Simulation summary

Compound; Symmetry; System; Theory; Remark; Result
S substituting for Si at the coincidence interface of tetragonal MoSi2(110) with Ta-terminated WC-type TaN(0001); -; one solute atom per 0.71 nm², matched at 4:9 surface cells, rotated by 0.1°, TaN strained by 2.8% and 2.5%; RPBE; "the same calculation in r2SCAN missed its lab check; an idealized interface, with no sites tried inside the TaN; the conductor would break within itself first"; Rice-Wang embrittlement energy per solute atom, signed negative for embrittlers and positive for cohesion enhancers, solute ending up on the MoSi2 fracture surface -1.62 eV
GaN (wurtzite), Mg content 25% and Sn content 25% of cation sites; -; stress-free, one quasi-random Ga24Mg12Sn12N48 cell, single domain; DFT (r2SCAN); not checked against measurements; "elastic stiffness coefficient c11 (Voigt notation) 275 GPa; elastic stiffness coefficient c12 (Voigt notation) 111 GPa; elastic stiffness coefficient c13 (Voigt notation) 88 GPa; elastic stiffness coefficient c33 (Voigt notation) 282 GPa; elastic stiffness coefficient c44 (Voigt notation) 75 GPa"
one Ru atom on unsupported 1H-MoS2 monolayer at 4% biaxial tensile strain with a closest pair of S vacancies split between the two faces; -; -; r²SCAN+rVV10; "not checked against measurements; assumes that the spin changes freely; leaving the opening costs more"; "activation energy for penetration of the sheet from the site where it lands 0.76 eV; ΔE‡ for passage through the sheet from the most stable site 0.88 eV"
clean (001) surface of silicon with 2×1 periodicity; -; reaction PH3(g) → PH2* + H* (dissociative adsorption) at the two atoms of one dimer (bare Si and bare Si), 2.36 nm² cell; transition-state theory on HSE06-D3(BJ)//r²SCAN+rVV10; r2SCAN+rVV10 missed its lab check on barriers; "log10 of the surface reaction rate constant in s⁻¹, starting from the adsorbed state, at 400 °C 7.1; log10 of the surface reaction rate constant in s⁻¹, starting from the adsorbed state, at 600 °C 8.4; log10 of the surface reaction rate constant in s⁻¹, starting from the adsorbed state, at 800 °C 9.2; log10 of the surface reaction rate constant in s⁻¹, starting from the adsorbed state, at 1000 °C 9.7"
polar orthorhombic (Pca21) Hf0.5Zr0.5O2 with Zn on 9.38% of the cation sites and compensating vacancies on 4.69% of the O sites; -; stress-free, one quasi-random Zr15Hf14Zn3O61 cell; DFT (r2SCAN); not checked against measurements; "VRH bulk modulus 191 GPa; shear modulus (Voigt–Reuss–Hill average) 85 GPa"
CHNCC* dissociation to CCNC* + H* on the CoAl(110) surface exposing both Al and Co; -; -; harmonic transition-state theory on RPBE//rev-vdW-DF2; the program warned about an electronic state; "log10 k_fwd (s⁻¹) at 200 °C 9.6; log10 k_fwd (s⁻¹) at 300 °C 10.3; log10 k_fwd (s⁻¹) at 400 °C 10.9; log10 of the reverse rate constant in s⁻¹ at 300 °C, per site at unit coverages 6.9"
gaseous Ir(CNMe); -; name: (methyl isocyanide)iridium; ωB97M-V//ωB97X-D3(BJ); -; spin multiplicity of the lowest electronic state 2
low-density amorphous InGaZnO4 (4.75 g/cm³); -; "Zn atom (bonded to 3 O; to 4 O without the defect; 2.95 Å from the defect) at an O vacancy holding two H (charge 0; as two H on metals; the missing O was bonded to 1 In and 3 Zn; nearest metals Zn at 1.9 Å, In at 2.0 Å, Zn at 2.1 Å, Zn at 2.9 Å and Zn at 3.1 Å)"; DFT (r2SCAN); "not checked against measurements; a learned potential made the glass; with the core hole its sign may differ"; "initial-state contribution to the Zn 1s binding energy shift from the average over Zn atoms in the defect-free film 0.97 eV; ΔE_B(Zn 1s, initial state) with respect to the same site in the defect-free cell 0.34 eV"
clean (001)-oriented C54 TiSi2 surface; -; "O atom (in OH; bonded to H, and to Ti of the surface; accepting an H bond from O) of reacted H2O2 (split into OH (on Ti) and OH (on Si and Ti)), coverage 0.64 per nm²"; RPBE ΔSCF on r²SCAN+rVV10 geometries; "its lab check passed, but had no case like this; the thin slab distorts; the surface is metastable, as it has a lower form; other products may be lower"; O 1s core-level binding energy (CLBE, Fermi-level reference, aligned to one measured peak) 531.29 eV
(10-14) MgCl2; -; reaction Mg* + 2 Cl* + THF(g) → Mg vacancy + MgCl2(THF)(g) at a top Mg atom (originally bonded to 5 Cl), 1.56 nm² cell; HSE06-D3(BJ)//r²SCAN+rVV10; not checked against measurements; overall reaction energy per atom removed 2.16 eV
single Ar atom on free-standing single-layer 1H-MoS2 with a monovacancy in the upper S plane; -; in its physisorption well on the upper side; r²SCAN+rVV10; -; magnetic moment from the integrated net spin density 0.00 μB
a-SiO2 (4.1 OH/nm²); -; "reaction [C4H12NSi]* + Mo(PhEt)2 → [C4H12NSi]Mo(PhEt)* + PhEt (Mo(PhEt)2 = bis(ethylbenzene)molybdenum) at a full inhibitor layer of bis(dimethylamino)dimethylsilane (bound by SiMe2(NMe2)2 + H* → SiC4H12N* + C2H7N; 2.1 per nm²), 1.45 nm² cell"; ωB97M-V//r²SCAN+rVV10; "not checked against measurements; from a constrained structure, not a true saddle; one patch of a glass that a learned potential made; the slab has a lower form"; "ΔE_TS (vs. separated reactants) 1.13 eV; reaction barrier from the adsorbed state 2.14 eV"
the reaction CH3C* → CH2C* + H* on Ir(211); -; -; harmonic transition-state theory on RPBE//rev-vdW-DF2; -; "log10 k_fwd (s⁻¹) at 200 °C 6.0; log10 k_fwd (s⁻¹) at 300 °C 7.2; log10 k_fwd (s⁻¹) at 400 °C 8.0; log10 of the reverse rate constant in s⁻¹ at 300 °C, per site at unit coverages 6.3"
α-Al2O3; R-3c, #167; (C_O + C_O) complex, charge -2, C1 symmetry, further mode above the host's phonon bands: the only one, largest on an O with 3 Al as neighbours; DFT (r2SCAN); -; vibrational frequency in the harmonic approximation 920 cm-1
tetragonal Pd5TlAs; P4/mmm, #123; r2SCAN structure; PBEsol + Boltzmann transport with a constant mean free path; "the same calculation in r2SCAN missed its lab check; a component's sign depends on the scattering that is assumed"; "ordinary low-field Hall coefficient R_H for B ∥ a at 295 K (negative for electrons) -2.94 ×10⁻¹⁰ m³/C; low-field ordinary Hall coefficient R_H at 295 K for B ∥ c 6.68 ×10⁻¹⁰ m³/C; low-field ordinary Hall constant at 295 K, averaged over field directions (positive if hole-like) 0.265 ×10⁻¹⁰ m³/C"
clean Mo(110); -; C atom (bonded to H, N and C) of intact adsorbed pyridine, coverage 0.89 per nm²; RPBE ΔSCF on r²SCAN+rVV10 geometries; not checked against measurements; core-level C 1s binding-energy shift (relative to C bonded to H, N and C in gaseous pyridine, after adding the adsorbate-free surface's work function) -1.65 eV
pristine Ru(0001) against a methylated amorphous SiO2 model of SiOCH bearing 2.8 Si-CH3 and 1.4 OH groups per nm²; -; "initial uptake of tricarbonyl(trimethylenemethane)ruthenium after the inhibitor iodoethane (100 Pa; a layer with a one-molecule gap in each cell wherever it stays), precursor at 10 Pa"; transition-state theory on rev-vdW-DF2//r²SCAN+rVV10 (no better than guessing on published processes); "this method missed its lab check on sticking probabilities; first steps on ideal surfaces, not a film's selectivity; one patch of a glass that a learned potential made; the slab may have a lower form; this approach missed its lab check on selectivity; uptake on Ru(0001) may be too high; uptake on SiOCH may be too low"; log10 of the uptake rate ratio of Ru(0001) to SiOCH at 150 °C 11.3
CH2NH2* dissociation to CH2NH* and H* on the Mo/N termination of β-Mo2N(001); -; -; r²SCAN+rVV10//rev-vdW-DF2; "the same calculation in rev-vdW-DF2 missed its lab check; the program warned about an electronic state"; E_TS − E_IS, with the adsorbed reactant as initial state 1.12 eV
a-Si:H supercell of composition H12Si108 (hydrogen atomic fraction 10%); -; one NH3 molecule, at one cell's bottleneck, in a ring of 10 Si atoms, centred 1.32 Å from the nearest atom of the undisturbed glass, closest contact H to H 1.62 Å; PBE0-D3(BJ) on r²SCAN+rVV10 geometries; "not checked against measurements; a learned potential made the glass; for the intact gas, which may also react with the glass; a lower path may be missing"; "percolation barrier for permeation through the glass, measured from the free gas 3.12 eV; bottleneck energy of the easiest diffusion path through the glass, relative to the most stable site 4.38 eV"
amorphous indium-gallium oxide (2:1 In:Ga); -; "O atom (neighbours Ga at 1.92 Å (which has 4 O), Ga at 1.93 Å (6 O), In at 2.23 Å (4 O), In at 2.62 Å (7 O); 2.34 Å from the defect) at an O vacancy (charge 0; the missing O was bonded to 2 In and 1 Ga; nearest metals In at 1.5 Å, In at 1.8 Å, Ga at 1.9 Å, Ga at 3.5 Å and In at 3.6 Å)"; DFT (r2SCAN); "such values missed their lab check; a learned potential made the glass"; "C_Q(¹⁷O) 3.81 MHz; η_Q 0.47"
the reaction RhCl3* + B* → RhCl2* + BCl* on Rh(111); -; -; rev-vdW-DF2; -; "TS Rh···Cl distance (bond cleavage) 2.56 Å; d(Cl–B) at the transition state for the incipient bond 2.47 Å; absolute value of the transition-state imaginary frequency, frozen slab 78 cm-1; net Bader charge of the adsorbate at the transition state -0.36 e; ZPVE correction to the forward barrier height -0.01 eV"
bare Cu2O(111); -; ordered monolayer of the carboxylic acid C5H10O2 (R-COOH → RCOO* + H*, R = butyl, H* on a surface anion); rev-vdW-DF2; "not checked against measurements; a non-stoichiometric surface may be more stable; a small difference, which magnifies errors; at one density or more, not every molecule is bonded to the surface; at one density or more, protons moved, so the layer isn't quite the equation's product; at one density or more, includes a rearrangement of the surface"; incremental reaction energy per added molecule (3.23 → 4.84 nm⁻², negative if exothermic) -1.0 eV
amorphous Si3N4 with 4.3 NH2 and 4.3 NH per nm²; -; "etch step (*N)2SiF2 + HF(g) → (*N)SiF3 + *NH (HF breaking the Si-N back bond, with a neighbouring group of the surface as the proton's relay; once the site has reacted with 1 HF; the site also has a dative bond to *NH), at the Si that starts bonded to F at 1.64, F at 1.68, N at 1.86, N at 1.96 and N at 1.97 Å, whose 1.86 Å bond breaks, 1.16 nm² cell"; HSE06-D3(BJ)//r²SCAN+rVV10; "its edge-sharing tetrahedra may be unusually reactive; one patch of a glass that a learned potential made; one site of one small amorphous model; other bonds change too; the surface is metastable, as it has a lower form"; computed thin-slab band gap including surface states with the products adsorbed 4.73 eV
amorphous ZrO2 on an amorphous Al2O3 substrate; -; "O vacancy (charge 0; 0.3 Å into the amorphous Al2O3 from the interface; nearest its centre are Al at 1.6 Å, Zr at 1.9 Å and Zr at 2.1 Å) in a stack"; PBEsol on HSE06 geometries; "atoms' shifts narrowly missed their lab check; one small model of the interface"; "defect-induced Al 2p BE shift in the initial-state approximation (one atom, 1.6 Å from the defect center) 0.08 eV; defect-induced Zr 3d BE shift in the initial-state approximation (one atom, 1.9 Å from the defect center) -0.17 eV; defect-induced Zr 3d BE shift in the initial-state approximation (one atom, 2.1 Å from the defect center) -0.32 eV; change in O 1s binding energy on introducing the defect (initial-state model, single atom, lower in value of 2 kinds of site 2.4 Å from the defect centre) 0.05 eV; initial-state O 1s core-electron binding energy shift (ΔCEBE) induced by the defect on one atom lying 2.4 Å from its centre, the higher in value of 2 classes at that radius 0.46 eV; defect-induced O 1s BE shift in the initial-state approximation (one atom, 2.5 Å from the defect center) 0.32 eV"